{"compound": "tetragonal BaAl2PbO6", "space_group": "P4/mmm", "method": "DFT-PBEsol", "density of states within about 0.2 eV of the Fermi level [states/eV per atom]": 0.547}
{"compound": "trigonal CrFeAs2", "space_group": "P-3m1", "system": "+1.5% isotropic strain within the (0001) plane", "method": "WC", "density of states within about 0.2 eV of the Fermi level [states/eV per atom]": 0.698, "mean Fermi velocity [10⁵ m/s]": 3.137, "spin polarisation near the Fermi level [%]": 50.26, "largest spin moment on one atom [μB]": 2.500}
{"compound": "Fe2CoPt", "space_group": "Cmcm", "method": "WC", "density of states within about 0.2 eV of the Fermi level [states/eV per atom]": 0.817, "spin polarisation near the Fermi level [%]": -49.14, "largest spin moment on one atom [μB]": 2.682}
{"compound": "RuAl", "space_group": "P213", "method": "rev-vdW-DF2", "density of states within about 0.2 eV of the Fermi level [states/eV per atom]": 0.736}